Computed values

Compound  Case  Theory  Remark  Internuclear distance of the ruthenium-oxygen bond [angstrom]  d_min(Ru–Ru) [angstrom]  Maximum Ru–Ru bond length [angstrom]  Ru–N bond length to the adsorbate [angstrom]
Ru(0001)-(2×2) with 0.25 ML of O in hcp sites  surface Ru atom (bonded to O and 9 Ru, and to N of the adsorbate; 0.9 Å below the adsorbate-free surface's top heavy atom; one of 2 alike) beside the adsorbed product of the step Ti(NMe2)4 → Ti(NMe2)3* + NMe2*, coverage 0.99 per nm²  r²SCAN+rVV10  the product may have lower forms  2.09  2.52  2.98  2.21